Computed values

We ran DFT-LDA on BaSrZrTiO6 (space group No. 216) (remark: doubtful: it includes the strain energy of another functional's geometry) and found that its energy of mixing from BaSrTi2O6 and BaSrZr2O6 in the Fm-3m structure is -2.339 meV/atom.